1. CdxRh1−xSe (x = 0.875) (P6_3mc), random solid solution: r²SCAN+rVV10 energy of formation -0.6 eV/atom